Simulation summary

[PW91] Ca1 Ni4 O8 (R3̄m): net moment = 0.13 μB/atom
[PBEsol+D3(BJ)] I2 Mg1 (R3̄m), +3% (0001) biaxial strain: energy relative to the unstrained cell = 10.60 meV/atom, mean in-plane stress, positive in tension = 1.699 GPa
[PET-OMAD-S (machine-learned potential)] ordered Ga₀.₅Al₁.₅O₃ (R3), +1% uniaxial strain parallel to [112̄0]: energy relative to the unstrained cell = 0.986 meV/atom, uniaxial stress, positive in tension = 3.578 GPa
[PBE0@PBE] alpha-GeS, +3% (100) biaxial strain: calculated band gap = 2.53 eV; vs measured: unstrained GeS (Pnma): band gap 1.6 eV